Simulation summary

Calculations on α-Ga2O3 (R-3c) with Zr at 6.25% of the Ga positions and a dopant density of 2.6 × 10²¹ /cm³ (periodic charge-neutral doping, pristine r2SCAN lattice constants, SOC not included) with LAK on r²SCAN geometries (remark: not checked against measurements; dopant states pin the Fermi level, so the carrier count is an estimate) yield a mean energy of the lowest Zr d level in the conduction band (above the valence band edge) of 5.79 eV, a bottom of the lowest Zr d level in the conduction band (above the valence band edge) of 5.69 eV, a top of the lowest Zr d level in the conduction band (above the valence band edge) of 5.83 eV, a filling of the lowest Zr d level in the conduction band of 4 % and a share on Zr of the lowest Zr d level in the conduction band of 65 %.